Calculated properties

With r²SCAN+rVV10, we obtain for a Hf atom (bonded to 10 C and 2 Cl, and to O of the surface) of intact adsorbed HfCp2Cl2 on amorphous Al2O3 surface at a coverage of 7.2 OH per nm² (adsorption density 0.90 nm⁻²) (remark: one small patch, and a learned potential made the glass; the surface is metastable, as it has a lower form) a smallest bonded Hf–C distance of 2.49 angstrom, a largest bonded Hf–C distance of 2.54 angstrom, a smallest bonded Hf–Cl distance of 2.59 angstrom, a largest bonded Hf–Cl distance of 2.68 angstrom, a Hf–O bond length to the surface of 2.14 angstrom and a height z (z = 0 at the top heavy atom of the adsorbate-free surface) of 1.3 angstrom.